Computed values

RPBE run on CoSi2 (Fm-3m), fluorite-type structure, in tension along [210], other stresses relaxed (remark: past the first instability in r2SCAN) finished: true stress in tension at 12.5% strain = 15.1 GPa, true stress in tension at 15% strain = 17.4 GPa, true stress in tension at 17.5% strain = 19.4 GPa, true stress in tension at 20% strain = 21.6 GPa, true stress in tension at 22.5% strain = 23.6 GPa, true stress in tension at 25% strain = 25.3 GPa
RPBE run on gallium arsenide (F-43m), under [211] uniaxial tensile stress finished: true stress in tension at 15% strain = 9.86 GPa, true stress in tension at 16.3% strain = 9.91 GPa, true stress in tension at 17.5% strain = 9.88 GPa, true stress in tension at 18.8% strain = 9.56 GPa, true stress in tension at 20% strain = 9.00 GPa
DFT-r2SCAN run on aluminum (Fm-3m), constant hydrostatic P = −2 GPa, tension ∥ [100], other σij relaxed, σ and ε referenced to the state under P alone (remark: past the first instability in r2SCAN) finished: true stress in tension at 35% strain = 13.0 GPa
DFT-PBEsol run on W (Im-3m), under a constant hydrostatic pressure of 4 GPa, in tension along [111], other stresses relaxed, stress and strain counted from the hydrostatic state finished: true stress in tension at 15% strain = 35.0 GPa, true stress in tension at 17.5% strain = 38.6 GPa, true stress in tension at 20% strain = 41.3 GPa, true stress in tension at 22.5% strain = 43.2 GPa, true stress in tension at 25% strain = 43.5 GPa, true stress in tension at 27.5% strain = 42.3 GPa